Simulation summary

amorphous HfO2 with 6.7 OH per nm², N atom (bonded to 2 C and Ta, and to Hf of the surface) of intact adsorbed Ta(NMe2)5, coverage 0.84 per nm² | r2SCAN ΔSCF on r2SCAN+rVV10 geometries (remark: its lab check passed, but had no case like this; one small patch, and a learned potential made the glass; a bond of the surface opens) | N 1s binding energy (referenced to the vacuum level of the adsorbate-free surface, calibrated to one measured line) 402.59 eV
amorphous Si3N4 with 4.3 F and 4.3 NH per nm², etch step (*N)2(*NH)SiF + H2O(g) → (*N)2SiF(OH)···*NH2 (H2O adding across the Si-N back bond (to *NH)), at the Si that starts bonded to F at 1.59, N at 1.69, N at 1.80 and N at 1.84 Å, 1.16 nm² cell | r2SCAN+rVV10 (remark: this method missed its lab check on barriers; its edge-sharing tetrahedra may be unusually reactive; one patch of a glass that a learned potential made; one site of one small amorphous model; other bonds change too; the surface is metastable, as it has a lower form) | reverse activation energy 3.85 eV
wurtzite GaN [P63mc], Li on Ga's site next to Mg on Ga's site, net spin 2 μB at charge -1 and 1 μB at charge -2 | HISS (remark: the pair isn't bound at some charges) | ΔQ (-1/-2) 1.96 amu^½ Å | largest shift in atomic position between the relaxed -1 and -2 charge states 0.20 angstrom
the aqueous cleavage of the Si-N bond of Si(OSiH3)2(NH2)-NHSiH3 (a cluster model of silicon oxynitride) by HO2⁻ (keeping its O-O bond), 3 further explicit waters, etchant at 1 mol/L, associative path | LC-ωPBE-D3(BJ)/SMD//B3LYP-D4 (remark: this method missed its lab check; the vibrations don't confirm a saddle) | Gibbs free energy of the first transition state (Si-O bond formation) relative to the separated reactants at 25 °C 37.0 kJ mol⁻¹
reaction Co(EtCp)2(g) + 28 N2O(g) → Co(s) + 14 CO2(g) + 9 H2(g) + 28 N2(g) | ωB97M(2) with measured sublimation enthalpies (remark: the same calculation in ωB97M-V missed its lab check) | ΔrH(298 K) -81.37 eV
α-AlF3(01-12) at its sixfold site, reaction AlH2* + F* → Al vacancy + AlH2F(g) at a top Al atom (originally bonded to 6 F), 1.92 nm² cell | rev-vdW-DF2//r2SCAN+rVV10 (remark: not checked against measurements) | desorption energy of the volatile etch product 4.15 eV
Ru(0001) (clean), band of the rock of CH3 bonded to C (mixed with the skeletal bend at CH bonded to two C and O; the 4th highest in wavenumber of 4 such; one mode per cell) at the reacting site after the step AlMe2(OiPr) → AlMe(OiPr)* + Me*, in-plane cell area of 1.0 nm² | r2SCAN+rVV10 (remark: such values missed their lab check in r2SCAN+rVV10; the product may have lower forms) | harmonic frequency ω 389 1/cm | harmonic wavenumber after deuteration (H → D) 329 1/cm
hydroxylated α-cristobalite SiO2(101) (single silanols, 4.9 OH/nm²), reaction Ga-O-H* + Zr(NMe2)4 → Ga-O-Zr(NMe2)3* + HNMe2 (next cycle's ligand exchange; following O-H* + GaMe3 → O-GaMe2* + CH4 and then O-GaMe2* + H2O → O-GaMe(OH)* + CH4 and then O-GaMe(OH)* + H2O → O-Ga(OH)2* + CH4; the grafted Ga is bonded to one O and one OH of the surface), in-plane supercell area of 1.63 nm² | r2SCAN+rVV10 (remark: other bonds change too; the starting surface has a lower form) | zero-point correction to the barrier height measured from the adsorbed reactants -0.10 eV | ΔE_ZPE of the TS, referenced to infinitely separated reactants -0.05 eV | zero-point contribution to the reaction energy, with reactants and products each at infinite separation 0.04 eV
rhodium aluminide (RhAl) [No. 221], Pd_Al | PBEsol on r2SCAN geometries (remark: not checked against measurements; may not be converged with the cell's size) | defect formation energy of dissolved Pd, chemical potentials fixed by bulk Pd and bulk Al 1.88 eV
α-Al2O3 [R-3c], As on O's site, net spin 0 μB at charge +1 and 1 μB at charge 0 | HISS + one-dimensional multiphonon theory with HSE06 coupling (remark: a lower electronic state was found; one vibration describes it poorly; other routes probably dominate; depends on where the coupling is taken; such values missed their lab check badly, and real capture can be far faster) | electron capture cross section by direct multiphonon emission at 300 K for the defect in charge state +1 1.8e-21 cm²
MgZnO2:Hf (space group Pmc2₁) with Hf substituting 12.5% of Zn, [Hf_Zn] = 2.6×10²¹ cm⁻³, atomically ordered alloy, neutral dopants on a regular lattice, r2SCAN cell of the dopant-free crystal, SOC off | HSE06 on r2SCAN geometries (remark: not checked against measurements; the host is distorted throughout the cell) | calculated lowest unoccupied minus highest occupied band energy in the doped supercell over the k-point set 2.024 eV
crystalline germanium (Fd-3m) with 6.8×10²⁰ cm⁻³ of cadmium impurities occupying 1.56% of the lattice sites, periodically doped with neutral impurities, r2SCAN cell parameters from before doping, excluding SOC, CB edge read at the L point | HSE06 on r2SCAN geometries (remark: not checked against measurements; the band is ill-defined at some k-points; the Fermi level is uncertain) | depth of the Fermi level below the VBM 0.428 eV | depth of the Fermi level below the CBM 0.906 eV
bare NiAl(110), ordered monolayer of the carboxylic acid C13H10O2 (R-COOH → RCOO* + ½ H2, R = biphenyl-4-yl), 3.46 molecules per nm², 2 per cell | r2SCAN+rVV10 on rev-vdW-DF2 geometries (remark: this kind of calculation missed its lab check; such changes were mostly too negative) | coating-induced work function change -1.94 eV
NH2/H-terminated Si(100)-(2×1) (one of each per dimer, all NH2 on the same side of the dimer row), reaction N-H* + SiH2(NEt2)2 → N-SiH2(NEt2)* + HNEt2 (first ligand exchange), in-plane supercell area of 1.18 nm² | r2SCAN+rVV10 | ΔZPE of adsorption prior to reaction -0.01 eV | zero-point contribution to the reaction energy, with reactants and products each at infinite separation 0.04 eV
wurtzite aluminum nitride, Ca_Al–Ga_Al center, charge +1, spin 1, about C1 symmetry, nucleus: Al with 4 N at 1.85 to 1.90 Å, 1.9 Å from the atom with the most spin | HSE | ²⁷Al nuclear quadrupole coupling constant (NQCC) 6.42 MHz | asymmetry parameter η 0.66 | Voronoi atomic spin population ρ -0.005 electrons | PAW-sphere s spin population of the atom -0.003 electrons | atomic p spin population ρp (PAW sphere) -0.006 electrons | d contribution to the site's PAW-sphere spin magnetisation 0.003 electrons
amorphous mixed oxide of indium, gallium and zinc in the atomic proportions 3:1:2, In atom (with a share of the trapped electrons; neighbours O at 2.12, 2.23, 2.33, 2.47 and 2.53 Å; nearest metal In at 3.02 Å; 4.18 Å from the defect) at interstitial H (charge -1; as a hydroxyl; nearest metals Zn at 2.4 Å, Zn at 2.5 Å, Ga at 2.9 Å, Ga at 3.2 Å and In at 3.3 Å) | LAK ΔSCF on r2SCAN geometries (remark: not checked against measurements; a learned potential made the glass; it may ionize in a larger cell; metals trap two of the electrons, and in HSE06 such forms are almost never as stable as charge +1; includes a lasting rearrangement of the glass; without the cell's charged background, about 0.2 eV higher per unit of positive charge) | In 3d core-level binding energy shift relative to the In average in the defect-free film -0.76 eV